Computed values

| formula | method | E − E_initial [eV] |
|---|---|---|
| Si: silicon with 2 O and 2 P added, and 2 Si removed, in charge state +1, structure 7f4775 | PBEsol | -2.32 |